Relaxed structures from a DFT study of interstitial B inside the layer in free-standing monolayer InSe

They can include metastable forms and reference structures, such as a clean host or a free molecule. Learned potentials proposed many of the starting structures, and made any amorphous part.

A slab (BIn72Se72, charge +1), relaxed in HSE06:
145
Lattice="24.2335 0 0 -12.1167 20.9868 0 0 0 21" pbc="T T F"
Se -2.101 6.117 7.6
Se 2.093 6.117 7.6
Se 4.08 2.301 7.748
Se 20.146 2.301 7.748
Se 8.098 2.326 7.841
Se 16.128 2.326 7.841
Se -4.086 9.44 7.82
Se 4.079 9.44 7.82
Se -0.004 9.451 7.811
Se -10.042 19.646 7.816
Se 10.035 19.647 7.816
Se 12.113 2.333 7.871
Se 6.061 5.844 7.863
Se 10.1 5.829 7.871
Se 14.126 5.829 7.871
Se 18.164 5.844 7.863
Se 8.085 9.336 7.885
Se 12.113 9.322 7.902
Se 16.142 9.336 7.885
Se -6.071 12.846 7.889
Se 6.064 12.845 7.889
Se 10.096 12.809 7.924
Se 14.131 12.809 7.924
Se -2.032 12.894 7.855
Se 2.024 12.894 7.855
Se -8.06 16.263 7.902
Se -4.05 16.348 7.889
Se 4.043 16.347 7.889
Se 8.053 16.263 7.902
Se -0.004 16.357 7.871
Se -6.089 19.823 7.917
Se -2.025 19.828 7.868
Se 2.018 19.828 7.868
Se 6.082 19.823 7.917
Se 12.113 16.293 8.017
Se -0.004 2.814 8.075
In 2.343 3.892 8.89
In 21.883 3.892 8.89
In -0.004 7.079 8.943
In 8.078 0.005 9.122
In 12.113 0.001 9.125
In 16.148 0.005 9.122
In 6.081 3.481 9.07
In 10.099 3.499 9.124
In 14.127 3.499 9.124
In 18.145 3.481 9.071
In 8.092 7.002 9.124
In 12.113 6.988 9.143
In 16.134 7.002 9.124
In -4.087 7.132 9.058
In 4.079 7.132 9.059
In 6.087 10.531 9.143
In 18.139 10.531 9.143
In -2.046 10.566 9.085
In 2.039 10.565 9.085
In -4.053 14.019 9.141
In -0.004 14.032 9.122
In 4.046 14.019 9.141
In -2.023 17.506 9.135
In 2.016 17.506 9.136
In -8.152 20.975 9.108
In 8.145 20.975 9.108
In 10.099 10.478 9.167
In 14.127 10.478 9.167
In 12.113 13.934 9.206
In 8.072 13.96 9.182
In 16.154 13.96 9.182
In -10.038 17.398 9.224
In 10.031 17.399 9.224
In -6.074 17.475 9.157
In 6.067 17.475 9.157
In 12.114 20.418 9.181
B -0.003 1.635 9.61
Se -0.004 2.083 11.553
In 2.305 3.714 11.645
In 21.921 3.715 11.644
In -0.003 7.011 11.758
In 8.078 0 11.917
In 12.113 -0.002 11.926
In 16.149 0 11.918
In 6.064 3.473 11.881
In 10.092 3.495 11.925
In 14.135 3.495 11.925
In 18.163 3.473 11.881
In -4.035 7.039 11.869
In 4.028 7.039 11.87
In 8.078 6.989 11.922
In 12.113 6.98 11.944
In 16.148 6.989 11.922
In -2.033 10.52 11.882
In 2.026 10.52 11.882
In 6.057 10.483 11.94
In 18.169 10.484 11.94
In -4.04 13.993 11.943
In -0.004 14.008 11.921
In 4.033 13.993 11.943
In -2.018 17.496 11.934
In 2.011 17.496 11.934
In -8.153 20.942 11.921
In 8.147 20.942 11.92
In 10.093 10.467 11.968
In 14.134 10.467 11.969
In 8.055 13.934 11.982
In 12.113 13.933 12
In 16.171 13.934 11.982
In -9.998 17.386 12.037
In 9.99 17.385 12.036
In -6.056 17.464 11.958
In 6.049 17.464 11.959
In 12.116 20.117 11.955
Se 3.962 2.344 13.111
Se 20.265 2.344 13.111
Se -1.975 5.844 13.1
Se 1.968 5.843 13.101
Se 6.013 5.815 13.114
Se 18.214 5.815 13.115
Se -0.004 9.298 13.07
Se -6.083 19.839 13.149
Se 6.077 19.839 13.149
Se 8.055 2.334 13.174
Se 12.113 2.332 13.177
Se 16.172 2.334 13.174
Se 10.082 5.817 13.189
Se 14.144 5.817 13.19
Se -4.018 9.325 13.167
Se 4.011 9.325 13.167
Se 8.057 9.3 13.204
Se 12.113 9.298 13.218
Se 16.169 9.3 13.204
Se -6.027 12.792 13.219
Se -2.011 12.821 13.176
Se 2.004 12.821 13.176
Se 6.02 12.791 13.219
Se 10.079 12.785 13.247
Se 14.147 12.785 13.247
Se -4.024 16.324 13.203
Se -0.003 16.329 13.19
Se 4.017 16.324 13.203
Se 12.113 16.293 13.216
Se -2.027 19.831 13.186
Se 2.021 19.831 13.186
Se -8.001 16.236 13.283
Se 7.993 16.236 13.284
Se -9.972 19.695 13.4
Se 9.968 19.695 13.398

A slab (BIn72Se72, charge +1), relaxed in HSE06:
145
Lattice="24.2335 0 0 -12.1167 20.9868 0 0 0 21" pbc="T T F"
Se 12.119 16.202 7.631
Se 10.071 12.744 7.722
Se 14.166 12.745 7.722
Se -7.986 16.212 7.651
Se 7.99 16.212 7.651
Se -10.081 19.701 7.712
Se 10.086 19.701 7.712
Se 8.047 2.334 7.842
Se 12.118 2.328 7.837
Se 16.19 2.334 7.842
Se 10.084 5.799 7.82
Se 14.153 5.799 7.82
Se -4.012 9.332 7.825
Se 4.015 9.331 7.825
Se 8.054 9.279 7.788
Se 12.118 9.268 7.772
Se 16.182 9.279 7.788
Se -6.018 12.785 7.762
Se -2.006 12.837 7.814
Se 2.01 12.837 7.814
Se 6.022 12.785 7.762
Se -4.023 16.333 7.781
Se 0.002 16.344 7.8
Se 4.027 16.333 7.781
Se -6.093 19.839 7.802
Se -2.031 19.843 7.827
Se 2.036 19.843 7.827
Se 6.097 19.839 7.802
Se 3.955 2.386 7.881
Se 20.282 2.386 7.881
Se 6.018 5.814 7.874
Se 18.218 5.814 7.874
Se -1.977 5.857 7.927
Se 1.98 5.856 7.928
Se 0.002 9.327 7.91
Se 0 2.147 8.854
In 12.118 13.891 8.939
In 10.03 17.287 8.864
In 14.207 17.286 8.864
In 10.094 10.434 9.016
In 14.143 10.434 9.016
In 6.061 10.479 9.049
In 18.175 10.479 9.049
In 8.062 13.921 8.987
In 16.175 13.921 8.986
In -4.04 14.001 9.041
In 4.044 14.001 9.041
In -6.071 17.469 9
In 6.075 17.469 9
In -8.146 20.976 9.014
In 8.15 20.976 9.013
In 12.119 -0.001 9.088
In 6.044 3.483 9.122
In 10.09 3.482 9.09
In 14.146 3.482 9.09
In 18.192 3.483 9.122
In -4.037 7.043 9.126
In 4.04 7.042 9.126
In 8.076 6.973 9.081
In 12.118 6.958 9.061
In 16.161 6.974 9.081
In -2.029 10.532 9.107
In 2.032 10.532 9.107
In 0.002 14.021 9.068
In -2.018 17.5 9.058
In 2.022 17.5 9.058
In -4.065 20.982 9.079
In 4.069 20.982 9.08
In 0.001 7.043 9.231
In 2.178 3.662 9.336
In 22.058 3.663 9.336
In 12.119 19.964 9.322
In 0.003 1.389 11.424
B 12.12 20.161 11.588
In 12.118 13.882 11.738
In 10.105 17.303 11.668
In 14.132 17.302 11.668
In 3.895 0.028 11.806
In 20.343 0.029 11.805
In 10.1 10.445 11.816
In 14.136 10.445 11.815
In 6.099 10.541 11.847
In 18.138 10.541 11.846
In -4.062 14.037 11.841
In 4.066 14.038 11.842
In 8.094 13.969 11.79
In 16.143 13.968 11.789
In -6.111 17.484 11.801
In 6.115 17.485 11.801
In 8.015 -0.001 11.881
In 12.119 0 11.889
In 16.223 -0.001 11.881
In 6.043 3.483 11.929
In 10.091 3.48 11.891
In 14.146 3.48 11.891
In 18.194 3.483 11.929
In 8.087 6.983 11.879
In 12.119 6.964 11.862
In 16.15 6.984 11.879
In -4.096 7.152 11.927
In 4.099 7.151 11.927
In -2.046 10.59 11.905
In 2.049 10.59 11.905
In 0.002 14.053 11.868
In -2.03 17.515 11.856
In 2.034 17.515 11.856
In 0.001 7.135 12.04
In -2.218 3.883 12.133
In 2.221 3.883 12.133
Se -10.446 19.715 12.723
Se 10.452 19.717 12.722
Se 10.102 12.787 13.04
Se 14.135 12.787 13.039
Se 12.119 16.214 12.967
Se 12.118 2.326 13.144
Se 6.054 5.84 13.147
Se 10.099 5.815 13.135
Se 14.138 5.815 13.135
Se 18.183 5.84 13.147
Se 8.085 9.326 13.108
Se 12.119 9.306 13.09
Se 16.152 9.326 13.108
Se -6.084 12.867 13.091
Se -2.036 12.925 13.13
Se 2.04 12.925 13.13
Se 6.087 12.867 13.091
Se -8.107 16.292 13.058
Se 8.111 16.292 13.057
Se -4.083 16.374 13.084
Se 0.002 16.38 13.12
Se 4.087 16.375 13.084
Se -6.212 19.825 13.054
Se -2.057 19.837 13.12
Se 2.062 19.837 13.12
Se 6.217 19.825 13.054
Se 4.023 2.292 13.225
Se 8.065 2.317 13.157
Se 16.172 2.318 13.157
Se 20.214 2.292 13.225
Se -4.087 9.465 13.17
Se 0.002 9.497 13.189
Se 4.09 9.464 13.17
Se 0.001 2.988 13.369
Se -2.103 6.16 13.359
Se 2.106 6.159 13.358

A slab (BIn72Se72, net moment 1 μB), relaxed in HSE06:
145
Lattice="24.2335 0 0 -12.1167 20.9868 0 0 0 21" pbc="T T F"
Se -7.988 16.202 7.634
Se 7.989 16.203 7.636
Se 12.117 16.189 7.606
Se 10.069 12.731 7.703
Se 14.165 12.731 7.702
Se -6.019 12.773 7.745
Se 6.019 12.773 7.747
Se -10.084 19.692 7.708
Se 10.086 19.693 7.71
Se 8.043 2.322 7.835
Se 12.116 2.316 7.827
Se 16.189 2.322 7.835
Se 10.081 5.786 7.809
Se 14.151 5.786 7.808
Se -4.012 9.317 7.815
Se 4.011 9.316 7.815
Se 8.051 9.265 7.773
Se 12.116 9.254 7.755
Se 16.182 9.265 7.772
Se -2.007 12.824 7.802
Se 2.007 12.824 7.802
Se -4.024 16.321 7.767
Se 0 16.332 7.789
Se 4.024 16.321 7.768
Se -6.094 19.828 7.792
Se -2.033 19.831 7.817
Se 2.033 19.831 7.817
Se 6.095 19.828 7.794
Se 3.951 2.373 7.883
Se 20.28 2.374 7.882
Se -1.976 5.838 7.931
Se 1.974 5.836 7.932
Se 6.014 5.8 7.868
Se 18.218 5.801 7.867
Se 0 9.311 7.904
In 10.035 17.277 8.844
In 14.2 17.277 8.844
Se -0.003 2.106 8.896
In 12.117 13.88 8.917
In 12.116 6.945 9.046
In 10.092 10.421 8.997
In 14.141 10.422 8.997
In 6.059 10.467 9.033
In 18.174 10.467 9.033
In 8.061 13.911 8.967
In 16.173 13.911 8.966
In -4.042 13.989 9.026
In 4.042 13.989 9.027
In -6.073 17.458 8.986
In -2.02 17.488 9.047
In 2.02 17.488 9.047
In 6.073 17.458 8.987
In -8.145 20.961 9.017
In 8.145 20.963 9.018
In 6.041 3.469 9.119
In 10.087 3.468 9.08
In 14.145 3.468 9.079
In 18.19 3.47 9.119
In -4.037 7.029 9.119
In 4.036 7.027 9.119
In 8.073 6.96 9.069
In 16.16 6.961 9.069
In -2.03 10.52 9.097
In 2.03 10.52 9.097
In 0 14.009 9.056
In -4.067 20.969 9.072
In 0 20.973 9.079
In 4.067 20.97 9.073
In -0.001 7.029 9.233
In 2.172 3.639 9.346
In 22.057 3.642 9.345
In 12.118 20.001 9.315
In 0.001 1.373 11.489
In 10.111 17.287 11.647
In 14.123 17.282 11.647
B 12.12 20.142 11.59
In 12.115 13.864 11.717
In 3.89 0.01 11.816
In 20.342 0.012 11.816
In 12.116 6.952 11.849
In 10.097 10.433 11.798
In 14.134 10.433 11.797
In 6.099 10.532 11.832
In 18.133 10.532 11.831
In -4.064 14.027 11.828
In 4.063 14.027 11.829
In 8.093 13.958 11.772
In 16.14 13.956 11.77
In -6.111 17.474 11.789
In -2.033 17.503 11.846
In 2.032 17.503 11.846
In 6.11 17.474 11.791
In 6.037 3.472 11.93
In 10.088 3.468 11.882
In 14.143 3.468 11.882
In 18.194 3.473 11.929
In 8.084 6.973 11.87
In 16.148 6.973 11.87
In -4.101 7.144 11.922
In 4.099 7.143 11.922
In -2.048 10.581 11.897
In 2.047 10.582 11.897
In 0 14.042 11.857
In -4.103 20.97 11.876
In 0 20.972 11.883
In 4.103 20.97 11.877
In -0.001 7.131 12.043
In -2.23 3.884 12.144
In 2.226 3.881 12.144
Se -10.448 19.683 12.719
Se 10.451 19.688 12.718
Se 10.099 12.773 13.021
Se 14.133 12.773 13.021
Se 12.115 16.189 12.953
Se -8.112 16.278 13.038
Se 8.113 16.281 13.038
Se 8.064 2.305 13.149
Se 12.116 2.314 13.134
Se 16.167 2.305 13.149
Se 6.054 5.834 13.143
Se 10.098 5.805 13.124
Se 14.134 5.805 13.123
Se 18.177 5.834 13.142
Se 8.084 9.317 13.095
Se 12.116 9.296 13.073
Se 16.148 9.318 13.094
Se -6.088 12.858 13.075
Se -2.039 12.917 13.119
Se 2.038 12.917 13.12
Se 6.087 12.858 13.075
Se -4.084 16.36 13.072
Se 0 16.367 13.109
Se 4.083 16.361 13.073
Se -6.206 19.806 13.051
Se -2.057 19.821 13.114
Se 2.057 19.822 13.114
Se 6.206 19.807 13.052
Se 4.024 2.28 13.229
Se 20.207 2.282 13.23
Se -4.093 9.46 13.159
Se 0 9.498 13.185
Se 4.092 9.46 13.159
Se -0.003 3.017 13.394
Se -2.11 6.167 13.363
Se 2.107 6.165 13.361

A slab (BIn72Se72, net moment 1 μB), relaxed in HSE06:
145
Lattice="24.2335 0 0 -12.1167 20.9868 0 0 0 21" pbc="T T F"
Se -9.911 19.716 7.399
Se -7.986 16.235 7.607
Se -5.935 19.794 7.605
Se -6.019 12.78 7.726
Se 14.127 12.822 7.746
Se -3.971 16.288 7.709
Se 12.039 16.327 7.741
Se -1.957 19.817 7.73
Se 8.076 2.347 7.751
Se 12.128 2.342 7.776
Se 16.174 2.341 7.819
Se 3.994 2.4 7.752
Se 6.049 5.842 7.786
Se 10.09 5.842 7.777
Se 14.135 5.834 7.79
Se 18.18 5.815 7.819
Se -4.014 9.292 7.792
Se 0.015 9.295 7.819
Se 4.04 9.316 7.81
Se 8.071 9.334 7.795
Se 12.105 9.331 7.776
Se 16.157 9.318 7.774
Se -1.979 12.793 7.771
Se 2.048 12.814 7.8
Se 6.073 12.836 7.811
Se 10.085 12.83 7.784
Se 0.052 16.312 7.771
Se 4.079 16.335 7.819
Se 2.069 19.824 7.793
Se -0.01 2.261 7.87
Se -2.003 5.765 7.903
Se 2.003 5.783 7.887
Se 8.113 16.366 7.883
Se 6.131 19.847 7.9
Se 10.166 19.87 7.876
Se 20.225 2.322 7.965
In -10.03 17.452 8.759
In -8.012 20.948 8.767
In -6.02 17.474 8.89
In -11.789 20.812 8.937
In 12.148 0.004 9.018
In 6.046 3.498 9.013
In 10.094 3.504 9.016
In 14.136 3.505 9.048
In 8.069 6.999 9.041
In 12.109 7.003 9.034
In 16.152 6.998 9.048
In -6.043 10.473 9.016
In 10.093 10.502 9.04
In 14.133 10.497 9.014
In -8.044 13.962 8.955
In -4.013 13.968 8.985
In 0.023 13.983 9.033
In 12.116 14.004 9.008
In -1.983 17.485 8.987
In -3.997 20.977 8.958
In 16.178 0.015 9.077
In 1.97 3.433 9.141
In 18.162 3.51 9.115
In 0.003 6.986 9.119
In 4.037 6.985 9.073
In 20.194 6.979 9.077
In -2.004 10.475 9.05
In 2.027 10.485 9.064
In 6.056 10.498 9.056
In 4.054 13.996 9.063
In 8.091 14.003 9.071
In 2.047 17.493 9.051
In 6.073 17.499 9.116
In 10.135 17.563 9.131
In -1.96 3.444 9.2
In 8.161 20.972 9.196
B -11.349 20.639 11.081
In 14.193 17.34 11.547
In 4.198 0.027 11.553
In -6.039 17.486 11.696
In 12.1 0.008 11.815
In 6.029 3.498 11.814
In 10.076 3.505 11.815
In 14.106 3.515 11.848
In 8.063 6.996 11.841
In 12.097 7.01 11.833
In 16.128 7.019 11.847
In -6.071 10.514 11.814
In 10.092 10.509 11.84
In 14.123 10.512 11.813
In -8.058 13.98 11.756
In -4.032 13.989 11.784
In 0.006 13.994 11.831
In 12.107 14.018 11.809
In -2.011 17.491 11.786
In -4.019 20.98 11.759
In 16.084 0.024 11.871
In 18.113 3.539 11.909
In -0.001 7.02 11.915
In 4.027 6.99 11.869
In 20.138 7.059 11.869
In -2.02 10.502 11.851
In 2.022 10.499 11.863
In 6.053 10.5 11.856
In 4.041 13.995 11.863
In 8.083 14.008 11.867
In 2.016 17.493 11.851
In 6.041 17.488 11.912
In 10.115 17.617 11.947
In 1.907 3.412 11.955
In -2.071 3.629 12.01
In 7.952 20.979 12.004
Se -10.113 19.831 12.446
In 23.592 0.401 12.568
Se 4.03 2.228 13.021
Se 8.057 2.312 13.041
Se 14.147 12.858 13.039
Se -8.054 16.329 12.964
Se -4.05 16.333 13.006
Se 12.205 16.382 13.019
Se -6.046 19.801 12.974
Se 12.084 2.335 13.079
Se 16.099 2.35 13.142
Se 2.022 5.821 13.132
Se 6.054 5.809 13.101
Se 10.086 5.829 13.085
Se 14.11 5.849 13.097
Se 18.135 5.878 13.141
Se 4.04 9.33 13.117
Se 8.079 9.33 13.096
Se 12.115 9.343 13.084
Se -4.066 9.386 13.11
Se -0.002 9.364 13.137
Se 16.141 9.361 13.078
Se -6.057 12.847 13.051
Se -2.027 12.846 13.077
Se 2.015 12.834 13.108
Se 6.063 12.83 13.115
Se 10.118 12.843 13.098
Se -0.016 16.327 13.078
Se 4.013 16.316 13.136
Se 8.091 16.333 13.131
Se -2.032 19.817 13.05
Se 1.965 19.823 13.11
Se 20.128 2.377 13.185
Se -2.086 5.969 13.185
Se 5.921 19.818 13.184
Se -0.123 2.728 13.601
Se 9.73 19.744 13.57

A slab (BIn72Se72, charge -1, net moment 2 μB), relaxed in HSE06:
145
Lattice="24.2335 0 0 -12.1167 20.9868 0 0 0 21" pbc="T T F"
Se -9.908 19.71 7.398
Se -7.984 16.228 7.6
Se -5.931 19.788 7.6
Se 8.077 2.343 7.749
Se 3.996 2.397 7.745
Se -6.019 12.775 7.729
Se 14.127 12.819 7.748
Se -3.969 16.284 7.71
Se 12.04 16.323 7.739
Se -1.956 19.814 7.73
Se 12.129 2.338 7.775
Se 16.175 2.337 7.821
Se 6.05 5.84 7.784
Se 10.091 5.838 7.777
Se 14.135 5.83 7.791
Se 18.181 5.812 7.82
Se -4.013 9.289 7.793
Se 0.015 9.291 7.82
Se 4.04 9.312 7.812
Se 8.072 9.33 7.796
Se 12.107 9.328 7.777
Se 16.157 9.314 7.775
Se -1.979 12.789 7.771
Se 2.048 12.81 7.802
Se 6.073 12.833 7.811
Se 10.084 12.826 7.783
Se 0.053 16.308 7.771
Se 4.079 16.33 7.82
Se 2.068 19.82 7.794
Se -0.008 2.255 7.864
Se -2.003 5.759 7.906
Se 2.003 5.781 7.885
Se 8.113 16.362 7.883
Se 6.131 19.844 7.903
Se 10.166 19.867 7.866
Se 20.225 2.317 7.965
In -10.027 17.442 8.757
In -8.006 20.947 8.761
In -6.021 17.469 8.886
In -11.789 20.803 8.925
In 12.148 0.001 9.018
In 6.046 3.494 9.01
In 10.095 3.5 9.016
In 14.136 3.502 9.049
In 8.07 6.995 9.041
In 12.11 7 9.034
In 16.152 6.994 9.049
In -6.042 10.467 9.017
In 10.094 10.499 9.041
In 14.133 10.494 9.016
In -8.043 13.96 8.954
In -4.012 13.964 8.986
In 0.023 13.979 9.034
In 12.114 14.002 9.008
In -1.982 17.481 8.987
In -3.996 20.973 8.955
In 16.177 0.011 9.077
In 1.971 3.429 9.135
In 18.163 3.506 9.117
In 0.005 6.983 9.119
In 4.038 6.981 9.073
In 20.195 6.975 9.077
In -2.004 10.471 9.052
In 2.027 10.481 9.065
In 6.057 10.495 9.057
In 4.055 13.992 9.065
In 8.091 14 9.071
In 2.047 17.489 9.052
In 6.073 17.494 9.117
In 10.136 17.562 9.13
In -1.958 3.436 9.198
In 8.164 20.967 9.195
B -11.375 20.612 11.072
In 4.201 0.025 11.55
In 14.196 17.333 11.547
In -6.04 17.481 11.695
In 12.1 0.004 11.818
In 6.029 3.492 11.814
In 10.077 3.5 11.818
In 8.064 6.992 11.844
In 12.098 7.006 11.836
In 10.093 10.506 11.843
In 14.125 10.509 11.817
In 18.163 10.508 11.818
In -8.059 13.98 11.758
In -4.032 13.985 11.787
In 0.006 13.989 11.835
In 12.109 14.017 11.811
In -2.01 17.488 11.788
In -4.02 20.977 11.759
In 16.083 0.02 11.873
In 14.106 3.511 11.852
In 18.116 3.534 11.913
In 0.001 7.016 11.917
In 4.029 6.985 11.871
In 16.129 7.016 11.851
In 20.139 7.054 11.872
In -2.019 10.498 11.856
In 2.023 10.494 11.868
In 6.054 10.496 11.859
In 4.041 13.99 11.867
In 8.083 14.004 11.869
In 2.017 17.488 11.855
In 6.043 17.482 11.915
In 1.907 3.405 11.955
In -2.072 3.622 12.011
In 10.12 17.623 11.951
In 7.95 20.975 12.008
Se -10.117 19.829 12.431
In 23.587 0.39 12.568
Se 4.03 2.223 13.022
Se 8.056 2.306 13.042
Se 14.148 12.856 13.041
Se -8.052 16.328 12.971
Se -4.05 16.331 13.006
Se 12.207 16.38 13.02
Se -6.048 19.797 12.973
Se 12.084 2.33 13.084
Se 16.099 2.346 13.144
Se 2.023 5.813 13.132
Se 6.055 5.803 13.102
Se 10.086 5.824 13.087
Se 14.11 5.845 13.101
Se 18.136 5.874 13.145
Se 4.041 9.324 13.12
Se 8.08 9.326 13.099
Se 12.116 9.34 13.087
Se -4.066 9.381 13.115
Se -0.001 9.359 13.141
Se 16.141 9.357 13.083
Se -6.059 12.844 13.052
Se -2.027 12.842 13.082
Se 2.015 12.83 13.112
Se 6.064 12.827 13.119
Se 10.119 12.841 13.1
Se -0.017 16.323 13.082
Se 4.014 16.311 13.14
Se 8.095 16.33 13.131
Se -2.034 19.814 13.051
Se 1.964 19.819 13.114
Se 20.129 2.372 13.191
Se -2.084 5.964 13.187
Se 5.919 19.813 13.187
Se -0.124 2.712 13.602
Se 9.726 19.745 13.584

A slab (BIn72Se72, charge -1), relaxed in HSE06:
145
Lattice="24.2335 0 0 -12.1167 20.9868 0 0 0 21" pbc="T T F"
Se -9.944 19.76 7.419
Se -8.002 16.261 7.53
Se -5.946 19.802 7.517
Se 8.081 2.347 7.648
Se 4.003 2.374 7.622
Se -6.031 12.795 7.625
Se 14.126 12.829 7.649
Se -3.976 16.298 7.609
Se -1.954 19.821 7.627
Se -0.006 2.299 7.731
Se 12.134 2.346 7.663
Se 16.185 2.345 7.717
Se 10.089 5.845 7.664
Se 14.138 5.837 7.681
Se 18.185 5.817 7.711
Se 2.013 5.865 7.741
Se 6.033 5.855 7.676
Se -4.017 9.305 7.681
Se 0.014 9.315 7.706
Se 4.042 9.335 7.701
Se 8.069 9.335 7.687
Se 12.107 9.335 7.668
Se 16.156 9.323 7.668
Se -1.982 12.806 7.658
Se 2.049 12.824 7.697
Se 6.076 12.848 7.701
Se 10.086 12.833 7.684
Se 0.053 16.321 7.666
Se 4.086 16.344 7.72
Se 12.041 16.329 7.653
Se 2.079 19.829 7.687
Se -1.992 5.78 7.814
Se 8.119 16.375 7.788
Se 6.148 19.852 7.804
Se 20.243 2.327 7.882
Se 10.236 19.897 7.901
In -10.044 17.471 8.703
In -8.002 20.977 8.746
In -6.021 17.493 8.798
In 12.153 0.01 8.906
In 6.017 3.497 8.887
In 10.093 3.507 8.906
In 14.142 3.506 8.938
In 8.053 6.99 8.93
In 12.105 7.002 8.922
In 16.16 6.997 8.938
In -6.04 10.48 8.908
In -1.999 10.482 8.941
In 6.051 10.503 8.949
In 10.086 10.498 8.933
In 14.133 10.499 8.909
In -8.05 13.981 8.86
In -4.014 13.974 8.878
In 0.021 13.987 8.926
In 12.114 14.008 8.915
In -1.984 17.491 8.883
In 2.049 17.499 8.945
In -4.003 20.979 8.856
In 16.191 0.019 8.973
In 18.181 3.514 9.016
In 1.995 3.553 9.042
In -4.027 6.985 8.97
In 4.035 7.012 9.014
In 2.026 10.487 8.966
In 4.055 13.999 8.958
In 8.089 14.005 8.967
In 6.079 17.508 9.021
In -11.753 20.96 9.01
In 20.287 -0.001 9.119
In -1.914 3.452 9.112
In 0.015 7.013 9.054
In 10.14 17.552 9.053
B 1.031 0.197 11.136
In 14.153 17.416 11.486
In -7.806 20.94 11.542
In 1.747 2.411 11.587
In -6.02 17.468 11.603
In 12.114 0.013 11.703
In 5.972 3.492 11.686
In 10.067 3.505 11.704
In 14.107 3.516 11.737
In 8.031 6.978 11.728
In 12.09 7.006 11.72
In 16.136 7.016 11.737
In -6.069 10.52 11.705
In -2.005 10.492 11.74
In 6.032 10.484 11.746
In 10.081 10.497 11.731
In 14.123 10.512 11.707
In -8.071 14.005 11.659
In -4.025 13.977 11.674
In 0.004 13.99 11.724
In 12.106 14.016 11.715
In -2.008 17.491 11.682
In 2.015 17.495 11.745
In -3.994 20.981 11.66
In 16.091 0.025 11.767
In 18.129 3.538 11.808
In 3.925 6.94 11.816
In -4.076 7.059 11.76
In 2.018 10.484 11.769
In 4.037 13.989 11.757
In 8.068 13.985 11.762
In 6.034 17.487 11.817
In -2.013 3.617 11.933
In 0.088 6.975 11.856
In 10.081 17.544 11.866
In 7.941 20.985 11.919
Se -10.08 19.89 12.402
In 23.558 0.366 12.549
Se 4.063 2.174 12.929
Se 8.046 2.319 12.912
Se -6.066 12.858 12.94
Se 14.147 12.855 12.94
Se -4.032 16.31 12.906
Se -8.074 16.359 12.859
Se 12.193 16.363 12.949
Se -5.936 19.734 12.942
Se -2.002 19.816 12.945
Se 12.085 2.338 12.968
Se 16.098 2.352 13.032
Se 2.009 5.741 13.005
Se 6.04 5.797 12.982
Se 10.079 5.831 12.969
Se 14.109 5.852 12.983
Se 18.137 5.883 13.031
Se 4.041 9.338 13.015
Se 8.071 9.32 12.98
Se 12.113 9.341 12.972
Se -4.069 9.396 12.997
Se -0.011 9.375 13.034
Se 16.141 9.361 12.967
Se -2.026 12.842 12.968
Se 2.012 12.839 12.998
Se 6.054 12.821 13.01
Se 10.111 12.832 12.992
Se -0.013 16.327 12.971
Se 4.005 16.313 13.031
Se 1.971 19.825 13.004
Se 20.127 2.378 13.088
Se -2.085 5.979 13.069
Se 8.057 16.295 13.052
Se 5.91 19.811 13.097
Se 9.7 19.673 13.468
Se -0.163 2.733 13.581
